Calculated properties

ordered RhSn₀.₂₅Ge₀.₇₅ in Pm by r2SCAN -> bulk modulus 146 GPa
Ca₃GaNa₃P₄ in P6₃mc by r2SCAN -> bulk modulus 45 GPa
Ba₃N₆Si₂Sr₂ in C2/c by r2SCAN -> bulk modulus 81 GPa
Y2NiRuO6 in P21/c by r²SCAN+U -> bulk modulus 189 GPa
La2YAg3 in P4/mmm by r2SCAN -> bulk modulus 60 GPa
BiO₆SrTe in P3̄1c by r2SCAN -> bulk modulus 83 GPa
pyrochlore scandium pyrogermanate by r2SCAN -> bulk modulus 235 GPa
cesium hexafluoroiridate(IV) in P3̄m1 by r2SCAN -> bulk modulus 25 GPa
C₁₀H₈Cl₂Cu₂N₂ in P2₁/c by r²SCAN+rVV10 -> bulk modulus 19 GPa
Ir₇Ru in Fm3̄m by r2SCAN -> bulk modulus 373 GPa
CFTS in P4̄2m by r2SCAN -> bulk modulus 77 GPa
Mg2Pt8As in P4/mmm by r2SCAN -> bulk modulus 202 GPa
NbAgAu2 in P4/mmm by r2SCAN -> bulk modulus 149 GPa
CsPb in I41/acd by r2SCAN -> bulk modulus 11 GPa
ordered Mg₀.₂Hg₀.₈Te in I4̄m2 by r²SCAN+rVV10 -> bulk modulus 42 GPa
Au₃CaGa in Pa3̄ by r2SCAN -> bulk modulus 69 GPa
ZnPdF6 in R-3 by r2SCAN -> bulk modulus 42 GPa
Cr₂GeMnN in I4/mcm by r2SCAN -> bulk modulus 121 GPa
HfTiRu2 in P4/mmm by r2SCAN -> bulk modulus 217 GPa
yttrium pyrosilicate in P2₁/m by r2SCAN -> bulk modulus 116 GPa [measured: Y2Si2O7 (γ, P21/c): bulk modulus = 112 GPa (ceramic)]
BaSr₂Zn in P4mm by r2SCAN -> bulk modulus 16 GPa
CrSi4P4 in P1 by r2SCAN -> bulk modulus 100 GPa
CuOSbSe₂Sr in P2₁/m by r2SCAN -> bulk modulus 52 GPa
Ge4Se9 in Pca21 by r²SCAN+rVV10 -> bulk modulus 14 GPa
HoNi₄P₂ in P4₂/mnm by r2SCAN -> bulk modulus 186 GPa
Ga₂Mg₇Pd₂ in C2/m by r2SCAN -> bulk modulus 66 GPa
Al₄LaRh₂Sr in Amm2 by r2SCAN -> bulk modulus 70 GPa
CaLaTe₂ in P4/mmm by r²SCAN+rVV10 -> bulk modulus 52 GPa
CuPt₂Sc₄Zn in R3̄m by r2SCAN -> bulk modulus 120 GPa
Nb₆Pt₅Rh in Immm by r2SCAN -> bulk modulus 247 GPa
AgHfO₅P in C2/c by r2SCAN -> bulk modulus 102 GPa
ordered SrIn₀.₅Ga₃.₅ in P4̄m2 by r2SCAN -> bulk modulus 56 GPa